First-principles data

Task: estimate the DFT-PBE result for L12 AuPd3 (+1% biaxial strain in the (110) plane) (remark: doubtful).
Answer: mean Fermi velocity 2.449 10⁵ m/s

Q: What does optB88-vdW give for ScSbSTe2 in R3m, #160 (remark: without LO-TO splitting)?
A: The highest zone-center phonon is 240 cm-1.